Calculations on Y$_2$Rh$_5$AlB$_2$ [P4/mbm] with r2SCAN meta-GGA yield a heat of formation of -0.92 eV/atom.
With r²SCAN+rVV10, we obtain for LaAmCl$_4$ [C2/c] a heat of formation of -2.56 eV/atom.
With r²SCAN+rVV10, we obtain for Pb5Te4S [R-3m] a heat of formation of -0.51 eV/atom.
Calculations on SrAu2Al5 [Immm] with r2SCAN meta-GGA yield a heat of formation of -0.50 eV/atom.
With r²SCAN+rVV10, we obtain for Sr$_6$Ge$_2$ON [P2$_1$/c] a heat of formation of -1.19 eV/atom.
Calculations on Cu$_3$TiF$_8$ [C222] with r²SCAN+U yield a heat of formation of -2.28 eV/atom.
Calculations on Nb$_3$VRu [C2/m] with r2SCAN meta-GGA yield a heat of formation of -0.17 eV/atom.
With r²SCAN+rVV10, we obtain for K$_3$H$_2$Cl [P$\bar{3}$m1] a heat of formation of -0.96 eV/atom.
With r²SCAN+rVV10, we obtain for LiTa$_2$Te$_4$ [C2/m] a heat of formation of -0.58 eV/atom.
With r2SCAN meta-GGA, we obtain for PtInAl [Pnma] a heat of formation of -0.71 eV/atom.
With r2SCAN meta-GGA, we obtain for Y$_2$RuIn$_8$ [P4/mmm] a heat of formation of -0.45 eV/atom.
With r²SCAN+rVV10, we obtain for C$_{17}$H$_{10}$Br$_2$O$_4$S [P$\bar{1}$] a heat of formation of -0.13 eV/atom.
With r²SCAN+rVV10, we obtain for C2H9AgN2O2 [P21/c] a heat of formation of -0.50 eV/atom.
With r2SCAN meta-GGA, we obtain for LaRh$_3$BAs [Cmcm] a heat of formation of -0.80 eV/atom.
Calculations on Cs$_2$Sr$_3$Cl$_8$ [C2/m] with r²SCAN+rVV10 yield a heat of formation of -2.69 eV/atom.
With r²SCAN+rVV10, we obtain for antifluorite dipotassium telluride a heat of formation of -1.21 eV/atom.
With r2SCAN meta-GGA, we obtain for EuRh3B2 [P6/mmm] a heat of formation of -0.68 eV/atom.
With r2SCAN meta-GGA, we obtain for CoPt2Zn [P4/mmm] a heat of formation of -0.37 eV/atom.
Calculations on LaRhIrO$_6$ [P$\bar{3}$1c] with r2SCAN meta-GGA yield a heat of formation of -1.68 eV/atom.
Calculations on Na$_2$UPuTe$_4$ [P2/m] with r²SCAN+rVV10 yield a heat of formation of -1.27 eV/atom.
With r2SCAN meta-GGA, we obtain for IrCuGe$_4$ [I4/mcm] a heat of formation of -0.02 eV/atom.
Calculations on Li$_3$MnCl$_6$ [P2$_1$/c] with r²SCAN+U yield a heat of formation of -1.70 eV/atom.
Calculations on LaPd$_4$Bi [F$\bar{4}$3m] with r2SCAN meta-GGA yield a heat of formation of -0.56 eV/atom.
With r2SCAN meta-GGA, we obtain for GdAu$_2$O$_4$ [C2/c] a heat of formation of -1.45 eV/atom.